r²SCAN gives Sb(Ru) in tetragonal RuAl2 (No. 139) (1/9 substitution) a ⟨d⟩ from the doped site to its 14 NNs of 2.926 Å and a ΔV/V (per-atom volumes) of 4.609 %.
r²SCAN predicts that Ba(Cs) in monoclinic CsAuNH3 (No. 15) (1/8 substitution) has a ⟨d⟩ from the doped site to its 14 NNs of 3.376 Å and a ΔV/V (per-atom volumes) of -1.157 %.
PBEsol predicts that Na(Zr) (next to 4 Nb, 4 Zn and 6 Zr) in tetragonal Zr4NbZn3 (No. 123) (x_Na = 25%) has a ⟨d⟩ from the doped site to its 14 NNs of 3.340 Å and a ΔV/V (per-atom volumes) of 3.488 %.